crystal, symmetry, case, theory, remark, log₁₀(N_vac/N_host) for a trapped O fraction of 0.5 at T = 100 °C, log₁₀(N_vac/N_host) for a trapped O fraction of 0.5 at T = 400 °C, log₁₀(N_vac/N_host) for a trapped O fraction of 0.5 at T = 800 °C
titanium carbosilicide, "P6₃/mmc, hexagonal", "O bound to the Ti vacancy, the lowest of the inequivalent Ti sites", DFT (r2SCAN), "not checked against measurements; the lowest interstitial has a host atom off its site, which may take a high barrier to reach; the lone vacancy reconstructs, with one Si atom moved from its own site to a site of Ti", -18.6, -10.3, -6.4